Simulation summary

## Al(CH3)3 adsorbate on Mo(110)
RPBE//rev-vdW-DF2 results
remark: the same calculation in rev-vdW-DF2 missed its lab check; some starts fell apart, so it may be short-lived
E_ad (negative = bound): -0.57 eV
formation energy, ΔE_form, using solid Al, CH4 gas and H2 gas as references: 1.54 eV